Relaxed structures from a DFT study of an O vacancy near the interface of Si2N2O on Si(001)

They can include metastable forms and reference structures, such as a clean host or a free molecule. Learned potentials proposed many of the starting structures, and made any amorphous part.

A periodic cell (H8N50O24Si161, charge +2), relaxed in r2SCAN:
243
Lattice="11.5491 0 0 0 11.5491 0 -0.0578 0.2343 28.0609" pbc="T T T"
O 7.35 7.485 0.071
N 11.325 0.24 0.166
N 3.494 3.34 0.361
Si 9.491 3.919 0.691
Si 6.55 11.489 0.66
Si 5.881 7.638 0.815
Si 1.378 0.342 0.885
Si 5.094 3.699 0.912
Si 1.341 7.78 0.862
Si 9.704 0.106 0.972
Si 10.456 7.817 0.983
Si 2.064 4.038 1.118
Si 1.891 9.807 2.034
Si 5.811 1.813 2.116
Si 9.617 5.873 2.075
Si 5.957 9.642 2.088
Si 9.526 2.078 2.244
Si 5.589 5.723 2.169
Si 1.917 6 2.341
Si 9.755 9.681 2.254
Si 1.674 2.103 2.411
Si 7.64 5.819 3.435
Si 3.895 9.761 3.364
Si 3.805 1.917 3.484
Si 7.627 1.993 3.586
Si 11.473 5.788 3.585
Si 7.778 9.625 3.559
Si 0.092 9.754 3.613
Si 11.36 2.046 3.736
Si 3.824 5.935 3.666
Si 3.829 0.045 4.887
Si 3.828 3.891 4.868
Si 7.665 3.947 4.899
Si 7.683 7.707 4.909
Si 11.532 7.77 4.92
Si 3.863 7.898 4.909
Si 7.695 11.584 4.913
Si 11.513 0.082 5.017
Si 11.478 3.961 5.048
Si 5.74 3.938 6.25
Si 1.928 0.075 6.298
Si 5.756 0.067 6.257
Si 1.928 3.897 6.274
Si 9.54 3.938 6.333
Si 1.924 7.788 6.269
Si 5.767 7.807 6.291
Si 9.601 7.756 6.295
Si 9.576 11.601 6.335
Si 5.756 2.012 7.617
Si 1.936 5.834 7.618
Si 5.733 5.848 7.637
Si 1.923 1.997 7.66
Si 9.579 2 7.671
Si 9.585 5.847 7.69
Si 1.901 9.7 7.658
Si 5.762 9.725 7.663
Si 9.577 9.681 7.686
Si 3.85 2.024 9.005
Si 7.653 2.011 9.02
Si 11.529 2.004 8.999
Si 0.007 5.8 8.982
Si 3.825 5.818 9.018
Si 7.646 5.831 9.028
Si -0.02 9.695 9.019
Si 3.833 9.718 9.021
Si 7.657 9.723 9.054
Si 0.003 7.727 10.318
Si 3.828 7.759 10.334
Si -0.017 0.095 10.365
Si 3.838 0.121 10.374
Si 7.657 0.117 10.412
Si -0.008 3.903 10.399
Si 3.817 3.906 10.424
Si 7.654 3.907 10.421
Si 7.645 7.768 10.357
Si 9.614 7.725 11.637
Si 9.614 0.107 11.731
Si 1.913 0.168 11.727
Si 5.725 7.72 11.717
Si 1.915 7.76 11.691
Si 5.731 0.124 11.789
Si 1.892 3.903 11.818
Si 5.73 3.883 11.812
Si 9.611 3.894 11.765
Si 1.905 9.741 12.948
Si 9.623 9.653 12.945
Si 5.702 9.669 13.003
Si 5.747 5.821 13.134
Si 1.921 5.875 13.113
Si 9.569 5.859 13.058
Si 9.65 1.985 13.177
Si 1.887 2.001 13.262
Si 5.714 2.004 13.27
Si 7.684 9.524 14.231
Si 3.764 9.69 14.349
Si 0.003 9.827 14.284
Si 11.492 5.991 14.389
Si 7.736 1.938 14.544
Si 3.839 5.815 14.528
Si 7.684 5.774 14.488
Si 3.776 1.986 14.729
Si 11.513 2.049 14.695
Si 7.653 11.363 15.598
Si 11.512 7.993 15.662
Si 7.616 7.737 15.773
Si 3.76 7.813 15.752
Si 7.829 3.89 15.919
Si -0.012 4.196 15.852
Si 3.779 11.429 15.921
Si 11.423 11.502 15.928
Si 3.799 4.012 16.095
Si 5.839 10.692 16.904
Si 9.583 8.209 16.964
Si 1.814 7.87 17.119
Si 5.651 8.176 17.083
Si 5.895 3.679 17.238
Si 9.366 11.111 17.19
Si 1.783 4.654 17.343
Si 1.784 11.092 17.286
Si 9.745 4.427 17.356
O 9.291 1.011 17.993
N 1.649 6.311 18.047
N 1.788 9.44 18.031
N 9.132 9.59 18.084
N 6.094 2.203 18.256
H 10.115 3.332 18.277
O 1.486 3.508 18.49
O 5.324 7.277 18.451
N 1.925 0.668 18.594
N 6.319 4.704 18.626
Si 9.798 6.581 18.55
Si 6.164 0.507 18.727
N 8.271 7.153 19.119
Si 1.732 2.207 19.418
Si 5.513 5.982 19.44
Si 8.862 1.468 19.483
Si 6.66 3.27 19.504
Si 8.338 8.841 19.533
N 4.867 11.208 19.591
Si 3.325 0.342 19.692
Si 1.111 6.545 19.724
N 11.022 7.03 19.758
Si 1.606 9.445 19.758
N 7.506 0.492 19.867
N 3.386 2.052 19.939
H 7.908 6.677 19.941
O 6.845 9.395 19.945
N 8.263 3.029 19.955
N 4.119 5.134 19.998
O 0.087 9.6 20.313
O 10.14 1.167 20.431
N 2.096 7.893 20.372
N 2.522 10.643 20.588
Si 4.135 3.403 20.656
O 5.727 3.113 20.839
N 1.36 5.288 20.794
O 6.278 6.482 20.846
Si 5.527 10.012 20.75
N 0.828 2.469 20.935
Si 10.867 8.305 20.996
N 9.224 8.735 21.017
Si 3.017 5.457 21.255
N 4.731 8.595 21.436
Si 7.495 0.354 21.586
Si 10.859 2.062 21.584
Si 8.454 3.281 21.676
O 10.068 3.498 21.769
Si 1.365 3.874 21.788
Si 3.09 8.12 21.81
N 3.083 3.858 21.879
N 6.028 11.15 21.978
H 7.716 4.458 22.107
Si 5.907 7.457 22.126
Si 2.416 10.795 22.259
N 8.709 10.988 22.327
N 8.05 1.786 22.479
N 3.057 6.575 22.523
Si 8.649 9.309 22.51
O 3.618 11.712 22.734
N 7.127 8.515 22.782
O 1.075 11.443 22.827
N 2.538 9.261 22.941
Si 5.139 0.32 23.221
N 10.758 1.429 23.21
Si 9.146 0.723 23.397
N 5.181 2.03 23.387
H 6.057 2.534 23.398
N 0.817 4.232 23.423
N 5.375 6.387 23.47
Si 11.102 8.051 23.523
H 6.693 8.915 23.615
O 7.934 6.069 23.829
N 10.533 6.468 23.817
Si 0.821 1.095 23.885
N 9.751 9.113 23.881
N 2.215 2.12 23.96
Si 3.776 5.968 23.997
Si 3.884 2.607 24.297
N 3.502 4.311 24.445
Si 11.309 5.087 24.37
Si 6.529 5.97 24.605
Si 2.143 9.348 24.598
Si 1.897 3.675 24.666
N 0.859 8.166 24.715
Si 9.218 5.961 24.758
N 5.413 11.342 24.817
H 1.683 10.658 24.942
N 8.547 11.558 24.895
N 9.861 4.36 24.982
H 5.174 10.407 25.123
O 6.552 4.468 25.217
Si 9.249 10.023 25.261
N 3.192 6.776 25.406
O 0.58 0.742 25.454
O 3.422 9.299 25.68
N 0.651 5.527 25.831
Si 1.478 6.985 25.81
O 6.446 7.112 25.769
N 4.132 2.074 25.971
Si 5.419 0.968 26.063
N 6.867 1.946 26.134
O 8.111 9.198 26.098
O 8.945 6.702 26.186
Si 8.264 0.976 26.346
N 9.793 1.749 26.32
N 1.636 3.246 26.334
O 10.446 10.494 26.272
Si 9.755 3.449 26.417
Si 10.982 0.491 26.529
Si 6.873 3.616 26.582
Si 7.723 7.71 26.573
Si 3.515 7.96 26.616
Si 2.943 2.437 27.136
Si 0.788 4.435 27.227
N 8.365 3.893 27.348
N 1.931 7.712 27.334
O 5.445 11.66 27.463
O 5.778 4.212 27.573
H 9.986 8.193 27.637
N 10.782 3.996 27.675
O 4.676 8.038 27.712
O 2.412 1.021 27.797
N 8.148 0.289 28.002

A periodic cell (H8N50O24Si161, charge +2), relaxed in r2SCAN:
243
Lattice="11.5491 0 0 0 11.5491 0 -0.0578 0.2343 28.0609" pbc="T T T"
O 7.405 7.479 0.074
N 11.322 0.243 0.173
N 3.502 3.334 0.355
Si 9.491 3.925 0.735
Si 6.54 11.499 0.702
Si 1.383 0.336 0.899
Si 5.103 3.713 0.918
Si 5.944 7.643 0.861
Si 9.7 0.102 1.001
Si 1.4 7.768 0.958
Si 10.506 7.808 0.996
Si 2.082 4.015 1.158
Si 5.826 1.828 2.112
Si 9.636 5.878 2.091
Si 5.988 9.645 2.111
Si 1.916 9.818 2.056
Si 5.599 5.721 2.179
Si 9.527 2.068 2.258
Si 9.772 9.672 2.257
Si 1.68 2.078 2.426
Si 1.933 5.968 2.393
Si 3.918 9.755 3.389
Si 3.82 1.918 3.492
Si 7.653 5.817 3.452
Si 7.631 1.994 3.604
Si 11.48 5.772 3.616
Si 7.806 9.615 3.584
Si 0.105 9.747 3.628
Si 3.848 5.928 3.699
Si 11.364 2.042 3.75
Si 3.845 0.043 4.892
Si 3.848 3.879 4.876
Si 7.68 3.941 4.906
Si 7.692 7.7 4.924
Si -0.005 7.763 4.93
Si 3.877 7.893 4.926
Si 7.71 11.581 4.918
Si 11.52 0.074 5.021
Si 11.483 3.943 5.061
Si 1.938 0.067 6.301
Si 5.77 0.054 6.265
Si 1.939 3.89 6.275
Si 5.754 3.931 6.26
Si 9.548 3.931 6.347
Si 9.613 7.741 6.308
Si 1.936 7.776 6.284
Si 5.779 7.795 6.311
Si 9.587 11.591 6.343
Si 5.773 2.001 7.618
Si 1.95 5.815 7.625
Si 5.744 5.832 7.649
Si 1.932 1.993 7.657
Si 9.587 1.989 7.673
Si 9.595 5.832 7.701
Si 1.908 9.692 7.662
Si 5.772 9.716 7.673
Si 9.583 9.669 7.691
Si -0.013 1.992 8.999
Si 3.856 2.013 8.999
Si 7.666 1.996 9.023
Si 0.018 5.785 8.992
Si 3.834 5.8 9.029
Si 7.658 5.821 9.04
Si -0.013 9.679 9.024
Si 3.838 9.702 9.027
Si 7.667 9.71 9.064
Si 0.01 7.708 10.326
Si 3.833 7.74 10.34
Si 3.839 0.115 10.367
Si 7.667 0.108 10.416
Si 0 3.882 10.409
Si 3.837 3.883 10.435
Si 7.673 3.887 10.426
Si 7.651 7.752 10.367
Si -0.015 11.632 10.363
Si 9.62 7.707 11.643
Si 1.913 0.148 11.721
Si 1.921 7.74 11.696
Si 5.728 7.709 11.718
Si 9.623 11.641 11.734
Si 5.729 0.12 11.771
Si 1.903 3.875 11.818
Si 5.758 3.856 11.818
Si 9.618 3.871 11.782
Si 9.627 9.636 12.948
Si 1.898 9.726 12.95
Si 5.681 9.673 12.978
Si 1.933 5.848 13.111
Si 5.761 5.8 13.13
Si 9.582 5.841 13.073
Si 9.667 1.955 13.201
Si 1.902 1.972 13.263
Si 5.744 1.975 13.285
Si 7.655 9.528 14.181
Si 3.761 9.698 14.332
Si -0.003 9.789 14.287
Si 11.508 5.952 14.39
Si 7.691 5.747 14.496
Si 3.855 5.783 14.508
Si 7.761 1.873 14.577
Si -0.013 2.021 14.702
Si 3.795 1.979 14.713
Si 3.752 7.796 15.694
Si 7.53 7.759 15.714
Si 0.009 7.954 15.669
Si 7.684 11.274 15.66
Si 7.808 3.84 15.921
Si 0.036 4.165 15.867
Si 3.803 11.44 15.907
Si 11.488 11.461 15.945
Si 3.799 3.995 16.09
Si 9.537 8.099 16.82
Si 5.826 10.669 16.914
Si 1.873 7.858 17.107
Si 5.594 8.175 17.055
Si 5.869 3.65 17.228
Si 9.458 11.054 17.205
Si 9.747 4.293 17.31
Si 1.859 11.104 17.275
Si 1.82 4.659 17.362
O 9.309 0.93 18.037
N 1.934 9.442 18.016
N 1.724 6.319 18.072
N 6.043 2.173 18.281
H 10.094 3.262 18.312
Si 9.686 6.451 18.349
N 9.337 9.381 18.289
O 5.265 7.263 18.422
O 1.498 3.526 18.528
N 1.918 0.658 18.632
N 6.245 4.68 18.634
Si 6.127 0.479 18.732
N 8.191 6.989 19.096
Si 1.699 2.214 19.44
Si 5.432 5.972 19.411
N 10.991 7.231 19.351
Si 8.816 1.43 19.493
Si 6.583 3.255 19.516
Si 8.079 8.648 19.539
N 4.826 11.22 19.627
Si 3.297 0.37 19.741
Si 1.031 6.64 19.677
Si 10.477 8.835 19.709
Si 1.678 9.504 19.713
N 7.479 0.425 19.877
H 7.88 6.427 19.881
O 6.666 9.306 19.907
N 3.336 2.061 20.012
N 8.188 2.986 19.961
N 4.031 5.161 19.995
O 0.095 9.875 19.991
N 1.988 7.965 20.421
O 10.084 1.159 20.466
Si 4.059 3.446 20.678
N 2.533 10.649 20.664
N 1.211 5.392 20.796
O 6.2 6.499 20.814
N 9.212 8.809 20.846
Si 5.42 10.018 20.782
N 0.75 2.518 20.934
O 5.654 3.156 20.862
Si 2.905 5.509 21.226
N 4.656 8.61 21.517
Si 7.476 0.305 21.594
Si 10.802 2.083 21.593
Si 8.38 3.252 21.672
O 9.989 3.508 21.781
Si 1.253 3.946 21.772
N 2.96 3.92 21.851
Si 3.001 8.132 21.866
N 6.009 11.107 22.01
H 7.625 4.417 22.108
Si 5.872 7.453 22.11
Si 2.369 10.772 22.332
N 8.721 10.964 22.347
Si 8.721 9.281 22.414
N 8.002 1.753 22.477
N 3 6.577 22.54
N 7.198 8.465 22.688
O 1.027 11.457 22.842
O 3.6 11.591 22.895
N 2.388 9.222 23.02
N 10.717 1.457 23.221
Si 5.139 0.286 23.272
Si 9.116 0.739 23.408
N 5.13 2.003 23.357
H 6.004 2.513 23.353
N 0.783 4.281 23.45
N 5.362 6.391 23.456
H 6.814 8.876 23.542
O 7.934 6.053 23.798
Si 0.778 1.118 23.893
N 2.185 2.124 23.94
N 10.555 6.537 23.881
N 9.773 9.177 23.909
Si 3.763 5.962 23.99
Si 10.991 8.087 24.227
Si 3.864 2.586 24.302
N 3.495 4.303 24.419
Si 11.338 5.128 24.46
Si 1.889 3.667 24.649
Si 6.522 5.966 24.586
Si 2.176 9.404 24.709
Si 9.183 5.932 24.761
N 5.479 11.357 24.862
N 8.493 11.623 24.901
N 9.878 4.388 25.001
N 0.872 8.249 25.034
H 1.737 10.733 25.003
O 6.564 4.475 25.206
H 5.322 10.41 25.18
Si 9.168 10.121 25.29
N 3.229 6.792 25.417
O 0.545 0.75 25.454
O 6.46 7.113 25.743
O 3.466 9.313 25.736
N 0.643 5.572 25.914
N 4.111 2.062 25.962
Si 1.581 6.946 25.978
O 8.058 9.213 26.049
Si 5.417 0.984 26.108
O 8.961 6.759 26.142
N 6.845 1.985 26.169
N 9.778 1.775 26.322
N 1.631 3.268 26.321
O 10.4 10.526 26.266
Si 8.241 1.024 26.396
Si 9.747 3.468 26.45
Si 10.967 0.521 26.56
Si 6.863 3.654 26.605
Si 7.713 7.724 26.574
Si 3.605 7.964 26.663
Si 2.933 2.442 27.146
Si 0.792 4.414 27.284
N 8.36 3.938 27.356
N 2.075 7.657 27.452
O 5.433 11.675 27.494
O 5.755 4.274 27.558
H 10.055 8.184 27.637
N 10.776 3.998 27.694
O 4.805 8.074 27.691
O 2.383 1.024 27.773
N 8.141 0.298 28.006

A periodic cell (H8N50O24Si161, charge +1, net moment 1 μB), relaxed in r2SCAN:
243
Lattice="11.5491 0 0 0 11.5491 0 -0.0578 0.2343 28.0609" pbc="T T T"
O 7.385 7.475 0.097
N 11.317 0.241 0.168
N 3.498 3.332 0.363
Si 9.492 3.919 0.717
Si 6.543 11.492 0.685
Si 1.375 0.335 0.894
Si 5.1 3.703 0.919
Si 5.926 7.628 0.874
Si 1.383 7.762 0.943
Si 9.697 0.101 0.989
Si 10.492 7.805 1
Si 2.072 4.021 1.148
Si 1.904 9.812 2.049
Si 5.819 1.816 2.11
Si 9.631 5.869 2.088
Si 5.977 9.643 2.105
Si 5.598 5.707 2.19
Si 9.526 2.066 2.251
Si 9.764 9.673 2.255
Si 1.672 2.082 2.418
Si 1.927 5.97 2.389
Si 3.908 9.753 3.384
Si 3.811 1.913 3.488
Si 7.653 5.808 3.455
Si 7.628 1.989 3.597
Si 11.475 5.768 3.613
Si 7.796 9.613 3.579
Si 0.098 9.745 3.625
Si 11.359 2.038 3.747
Si 3.839 5.921 3.699
Si 3.837 0.041 4.89
Si 3.841 3.873 4.877
Si 7.677 3.932 4.907
Si 7.688 7.697 4.921
Si -0.011 7.76 4.927
Si 3.873 7.89 4.923
Si 7.705 11.578 4.916
Si 11.515 0.072 5.02
Si 11.478 3.939 5.059
Si 1.932 0.064 6.302
Si 5.764 0.053 6.263
Si 1.933 3.886 6.277
Si 5.749 3.926 6.26
Si 9.545 3.926 6.348
Si 9.608 7.739 6.307
Si 1.931 7.774 6.282
Si 5.775 7.792 6.309
Si 9.582 11.588 6.342
Si 5.768 1.998 7.619
Si 1.946 5.813 7.625
Si 5.741 5.83 7.648
Si 1.928 1.99 7.659
Si 9.584 1.986 7.675
Si 9.591 5.829 7.7
Si 1.904 9.689 7.663
Si 5.768 9.715 7.672
Si 9.579 9.666 7.692
Si -0.017 1.989 9.002
Si 3.853 2.011 9.001
Si 7.663 1.994 9.025
Si 0.014 5.784 8.993
Si 3.831 5.798 9.03
Si 7.655 5.819 9.041
Si -0.016 9.678 9.026
Si 3.835 9.701 9.028
Si 7.663 9.709 9.065
Si 0.008 7.707 10.328
Si 3.831 7.739 10.342
Si 3.837 0.114 10.37
Si 7.665 0.107 10.419
Si -0.002 3.882 10.412
Si 3.835 3.882 10.438
Si 7.671 3.886 10.428
Si 7.648 7.751 10.369
Si -0.017 11.63 10.367
Si 9.618 7.708 11.646
Si 1.911 0.147 11.726
Si 1.919 7.74 11.699
Si 5.726 7.709 11.721
Si 9.621 11.64 11.739
Si 5.727 0.12 11.775
Si 1.901 3.875 11.822
Si 5.756 3.856 11.822
Si 9.616 3.871 11.786
Si 9.627 9.636 12.953
Si 1.897 9.725 12.955
Si 5.682 9.671 12.983
Si 1.932 5.849 13.115
Si 5.761 5.8 13.135
Si 9.581 5.842 13.076
Si 9.666 1.955 13.207
Si 1.901 1.973 13.269
Si 5.743 1.975 13.291
Si 7.655 9.53 14.188
Si 3.761 9.697 14.337
Si -0.003 9.79 14.293
Si 11.508 5.956 14.394
Si 3.854 5.785 14.514
Si 7.69 5.751 14.501
Si 7.761 1.873 14.585
Si -0.014 2.021 14.71
Si 3.794 1.98 14.719
Si 3.753 7.798 15.701
Si 7.535 7.762 15.722
Si 0.01 7.955 15.676
Si 7.689 11.274 15.669
Si 7.808 3.844 15.926
Si 0.036 4.171 15.873
Si 3.804 11.439 15.911
Si 11.487 11.46 15.954
Si 3.798 3.999 16.098
Si 9.541 8.106 16.83
Si 5.827 10.673 16.92
Si 1.875 7.861 17.117
Si 5.597 8.177 17.062
Si 5.871 3.653 17.237
Si 9.46 11.05 17.221
Si 9.746 4.302 17.316
Si 1.861 11.105 17.284
Si 1.819 4.668 17.373
O 9.31 0.934 18.037
N 1.94 9.443 18.018
N 1.723 6.325 18.08
N 6.05 2.178 18.28
H 10.093 3.265 18.31
N 9.343 9.386 18.285
Si 9.69 6.46 18.361
O 5.267 7.259 18.421
O 1.492 3.526 18.524
N 1.921 0.664 18.63
N 6.248 4.683 18.636
Si 6.128 0.485 18.739
N 8.191 6.999 19.092
Si 1.701 2.218 19.444
Si 5.435 5.973 19.42
N 10.993 7.233 19.361
Si 8.821 1.436 19.499
Si 6.591 3.258 19.522
Si 8.084 8.659 19.544
N 4.828 11.224 19.624
Si 3.3 0.373 19.747
Si 1.034 6.647 19.698
Si 10.482 8.834 19.739
Si 1.679 9.507 19.721
N 7.48 0.435 19.874
H 7.878 6.442 19.882
O 6.667 9.32 19.883
N 3.342 2.07 19.999
N 8.194 2.993 19.967
N 4.032 5.163 19.998
O 0.096 9.888 19.971
N 1.992 7.972 20.428
O 10.096 1.163 20.458
Si 4.062 3.449 20.681
N 2.53 10.654 20.66
N 1.219 5.387 20.799
O 6.212 6.49 20.815
N 9.203 8.82 20.847
Si 5.428 10.017 20.781
N 0.758 2.515 20.934
O 5.657 3.157 20.861
Si 2.909 5.511 21.238
N 4.668 8.596 21.48
Si 7.481 0.309 21.596
Si 10.811 2.075 21.599
Si 8.391 3.252 21.687
O 10 3.501 21.779
Si 1.257 3.942 21.783
N 2.966 3.919 21.856
Si 3.018 8.142 21.874
N 6.011 11.117 22.003
H 7.641 4.423 22.122
Si 5.878 7.453 22.112
Si 2.399 10.789 22.337
N 8.726 10.969 22.324
Si 8.734 9.282 22.442
N 8.011 1.752 22.483
N 3.008 6.585 22.543
N 7.187 8.477 22.668
O 3.607 11.705 22.79
O 1.044 11.445 22.854
N 2.518 9.264 23.043
Si 5.136 0.323 23.249
N 10.727 1.441 23.219
Si 9.123 0.716 23.41
N 5.15 2.037 23.377
H 6.026 2.539 23.43
N 0.775 4.265 23.444
N 5.368 6.397 23.465
H 6.824 8.848 23.55
O 7.943 6.093 23.833
Si 11.167 8.139 23.774
Si 0.79 1.11 23.9
N 10.568 6.546 23.89
N 9.734 9.133 23.9
N 2.186 2.133 23.953
Si 3.763 5.976 24.006
Si 3.86 2.603 24.309
N 3.486 4.315 24.427
Si 11.321 5.142 24.432
Si 6.531 5.981 24.603
Si 1.877 3.684 24.662
Si 2.189 9.396 24.723
Si 9.22 6 24.777
N 5.433 11.362 24.838
N 8.505 11.585 24.898
N 9.866 4.406 25.002
N 0.872 8.271 24.977
H 1.823 10.757 24.989
H 5.277 10.411 25.145
O 6.556 4.481 25.212
Si 9.194 10.056 25.271
N 3.217 6.795 25.424
O 0.552 0.744 25.459
O 6.444 7.123 25.767
O 3.468 9.31 25.784
N 0.67 5.554 25.882
Si 1.528 6.993 25.928
N 4.114 2.073 25.97
Si 5.413 0.982 26.092
N 6.851 1.972 26.15
O 8.063 9.216 26.096
O 8.94 6.737 26.197
N 9.778 1.77 26.312
N 1.629 3.256 26.332
O 10.401 10.516 26.268
Si 8.248 1.002 26.37
Si 9.747 3.472 26.43
Si 10.96 0.505 26.547
Si 6.867 3.642 26.596
Si 7.708 7.724 26.595
Si 3.578 7.942 26.677
Si 2.931 2.439 27.148
Si 0.792 4.428 27.263
N 8.36 3.916 27.358
N 2.034 7.647 27.443
O 5.438 11.668 27.479
O 5.761 4.249 27.565
H 10.042 8.181 27.645
N 10.778 4.001 27.685
O 4.759 8.026 27.735
O 2.392 1.019 27.785
N 8.14 0.298 28.002

A periodic cell (H8N50O24Si161), relaxed in r2SCAN:
243
Lattice="11.5491 0 0 0 11.5491 0 -0.0578 0.2343 28.0609" pbc="T T T"
N 11.356 0.333 0.23
O 7.304 7.296 0.157
N 3.517 3.331 0.355
Si 9.51 3.932 0.744
Si 6.552 11.498 0.679
Si 1.418 0.361 0.924
Si 5.108 3.7 0.934
Si 5.848 7.584 0.886
Si 1.366 7.772 0.866
Si 9.718 0.141 1.017
Si 10.482 7.81 0.988
Si 2.093 4.022 1.138
Si 1.905 9.806 2.024
Si 5.823 1.814 2.115
Si 9.621 5.887 2.094
Si 5.968 9.633 2.075
Si 5.557 5.693 2.227
Si 9.764 9.686 2.236
Si 9.538 2.091 2.281
Si 1.924 5.991 2.344
Si 1.702 2.104 2.437
Si 3.905 9.756 3.364
Si 3.827 1.93 3.505
Si 7.637 5.82 3.453
Si 7.628 2.002 3.603
Si 11.48 5.783 3.593
Si 7.789 9.62 3.554
Si 0.099 9.747 3.604
Si 3.8 5.926 3.712
Si 11.378 2.052 3.753
Si 3.832 0.041 4.879
Si 3.828 3.885 4.89
Si 7.669 3.948 4.905
Si 7.682 7.713 4.91
Si 11.536 7.771 4.912
Si 3.864 7.905 4.913
Si 7.7 11.581 4.903
Si 11.516 0.073 5.005
Si 11.482 3.959 5.052
Si 5.759 0.06 6.25
Si 1.927 0.07 6.288
Si 1.923 3.898 6.282
Si 5.743 3.949 6.257
Si 9.543 3.942 6.337
Si 1.923 7.795 6.269
Si 5.768 7.811 6.295
Si 9.604 7.754 6.293
Si 9.58 11.595 6.327
Si 1.915 1.993 7.646
Si 5.759 2.011 7.6
Si 1.937 5.837 7.608
Si 5.735 5.854 7.636
Si 9.579 1.996 7.659
Si 9.585 5.847 7.688
Si 1.895 9.703 7.654
Si 5.76 9.728 7.662
Si 9.575 9.678 7.683
Si 3.842 2.024 8.978
Si 7.652 2.008 9.006
Si 11.526 1.999 8.991
Si 0.01 5.808 8.978
Si 3.819 5.829 9.005
Si 7.647 5.841 9.025
Si 3.825 9.719 9.015
Si 11.527 9.693 9.019
Si 7.655 9.724 9.053
Si 0.003 7.724 10.323
Si 3.82 7.76 10.328
Si -0.021 0.096 10.36
Si 3.83 0.133 10.354
Si 7.653 0.123 10.405
Si -0.006 3.902 10.387
Si 3.808 3.909 10.392
Si 7.653 3.905 10.404
Si 7.64 7.767 10.359
Si 9.61 7.73 11.635
Si 9.61 0.111 11.72
Si 1.912 0.168 11.716
Si 9.608 3.897 11.746
Si 5.712 7.729 11.705
Si 1.917 7.758 11.695
Si 5.713 0.135 11.763
Si 1.897 3.901 11.799
Si 5.713 3.887 11.77
Si 1.909 9.746 12.945
Si 9.62 9.66 12.939
Si 9.569 5.854 13.05
Si 5.679 9.684 12.976
Si 5.722 5.812 13.103
Si 1.925 5.863 13.111
Si 1.891 2.005 13.25
Si 5.694 2.025 13.236
Si 9.654 1.991 13.163
Si 7.653 9.562 14.185
Si 3.767 9.691 14.345
Si 0.003 9.828 14.262
Si 7.655 5.764 14.439
Si 11.493 5.978 14.375
Si 7.711 1.964 14.483
Si 3.843 5.795 14.526
Si 3.776 1.986 14.717
Si -0.028 2.061 14.672
Si 7.632 11.411 15.55
Si -0.017 7.986 15.632
Si 7.559 7.742 15.675
Si 3.752 7.8 15.739
Si 7.801 3.886 15.886
Si 0.001 4.196 15.861
Si 3.794 11.433 15.918
Si 11.456 11.519 15.9
Si 3.798 3.997 16.114
Si 9.53 8.213 16.793
Si 5.856 10.688 16.891
Si 1.82 7.864 17.104
Si 5.646 8.163 17.056
Si 9.374 11.189 17.063
Si 5.903 3.63 17.239
Si 9.709 4.426 17.301
Si 1.813 11.096 17.258
Si 1.783 4.661 17.367
N 9.091 9.631 17.85
O 9.301 1.025 17.993
N 1.856 9.442 18
N 1.647 6.321 18.071
N 6.122 2.16 18.29
H 10.018 3.384 18.303
Si 9.724 6.607 18.396
O 5.327 7.243 18.426
O 1.48 3.509 18.519
N 1.937 0.659 18.593
N 6.318 4.662 18.627
Si 6.198 0.462 18.74
N 8.253 7.23 19.068
Si 1.723 2.193 19.425
Si 5.493 5.942 19.407
Si 8.409 8.947 19.356
Si 8.873 1.431 19.494
Si 6.651 3.246 19.534
N 10.951 7.15 19.565
N 4.887 11.205 19.628
Si 3.332 0.334 19.696
Si 1.023 6.615 19.72
Si 1.585 9.48 19.709
N 7.559 0.404 19.885
H 7.833 6.771 19.871
O 6.9 9.401 19.887
N 3.374 2.04 19.957
N 8.235 2.965 20.03
N 4.073 5.129 19.964
O 0.018 9.759 20.037
N 2.023 7.947 20.401
O 10.142 1.118 20.455
Si 10.473 8.612 20.457
N 2.518 10.633 20.586
Si 4.098 3.413 20.651
Si 5.568 9.97 20.707
N 1.267 5.343 20.8
O 6.294 6.382 20.811
N 0.794 2.473 20.94
O 5.689 3.133 20.853
Si 2.954 5.472 21.207
N 4.799 8.544 21.407
Si 10.857 2.004 21.62
Si 7.609 11.713 21.598
Si 8.427 3.14 21.755
O 10.032 3.414 21.85
Si 1.295 3.904 21.777
N 3.011 3.88 21.84
Si 3.12 8.122 21.786
N 6.11 11.021 22.016
Si 5.995 7.391 22.078
N 10.422 8.431 22.141
H 7.652 4.255 22.282
Si 2.473 10.781 22.257
N 8.834 10.79 22.371
N 8.096 1.596 22.503
N 3.075 6.57 22.487
N 7.327 8.433 22.564
O 3.688 11.723 22.652
Si 8.938 9.128 22.752
H 6.803 9.295 22.772
O 1.133 11.405 22.854
N 2.639 9.258 22.954
Si 5.197 0.311 23.194
N 10.781 1.341 23.241
N 5.195 2.027 23.362
H 6.064 2.537 23.445
N 0.789 4.217 23.444
N 5.41 6.37 23.443
Si 9.195 0.583 23.455
Si 10.974 8.082 23.78
Si 0.841 1.04 23.922
O 7.96 6.1 23.858
N 2.219 2.089 23.972
Si 3.797 5.955 23.957
N 10.553 6.463 23.956
Si 3.89 2.583 24.288
N 9.642 9.023 24.346
N 3.506 4.293 24.407
Si 11.309 5.065 24.438
Si 6.543 6.009 24.618
Si 2.214 9.336 24.603
Si 1.901 3.654 24.661
N 0.899 8.175 24.719
Si 9.21 5.953 24.836
N 5.449 11.369 24.799
H 1.776 10.653 24.947
N 9.85 4.352 25.035
N 8.53 11.539 24.981
H 5.418 10.402 25.093
O 6.58 4.517 25.254
N 3.218 6.765 25.376
O 0.565 0.657 25.48
Si 9.137 10.04 25.568
O 3.473 9.276 25.7
Si 1.513 6.968 25.813
O 6.426 7.171 25.757
N 0.685 5.511 25.865
N 4.146 2.071 25.961
Si 5.446 0.982 26.062
N 6.876 1.99 26.142
O 8.889 6.702 26.247
N 9.813 1.769 26.338
N 1.643 3.225 26.333
Si 8.271 1.027 26.395
O 7.988 9.255 26.425
Si 9.762 3.458 26.474
O 10.37 10.544 26.506
Si 10.994 0.522 26.612
Si 6.887 3.654 26.619
Si 3.549 7.93 26.62
Si 7.664 7.692 26.672
Si 2.962 2.429 27.143
Si 0.814 4.415 27.258
N 1.964 7.685 27.332
N 8.375 3.897 27.401
O 5.48 11.664 27.447
O 5.787 4.261 27.595
H 10.014 8.139 27.638
N 10.798 4.012 27.712
O 4.686 7.991 27.737
O 2.436 1.015 27.803
N 8.153 0.352 28.036
